Crystal & System & Functional & Remark & Reactive adsorption energy from the gas (negative if exothermic) [eV] \\
\hline
CF$_2$ on the OH/H-terminated Si$_{0.5}$Ge$_{0.5}$(100) surface (OH on each dimer's Si, H on its Ge, on alternate sides of the row) & coverage 0.82 per nm², reacted: its C on 1 Ge and 1 Si, inserted into a surface bond, and in the surface 1 Ge-Si bond opened & RPBE-D3//r2SCAN+rVV10 & not checked against measurements; one random arrangement of the alloy; other products may be lower & -2.18 \\